Calculated properties

| Compound | Method | Energy from the start [eV] |
|---|---|---|
| Si: the Si(001) surface with 3 N and 2 H added, structure 66cdfc | r²SCAN | -2.86 |
| HfO2: monoclinic HfO2 with 1 Al and 1 H added, and 1 Hf and 2 O removed, structure 3c0f2b | PBEsol | 0.05 |
| BN: monolayer hexagonal BN with 2 N removed, structure d1e3d1 | PBEsol | 1.19 |
| SiC: 4H-SiC with 1 C, 2 N and 1 P added, and 3 Si removed, structure c01bc8 | PBEsol | -12.14 |
| TiN: the TiN(001) surface with 1 Cl, 1 O and 1 Ti added, structure 97d19c | PBEsol | -1.09 |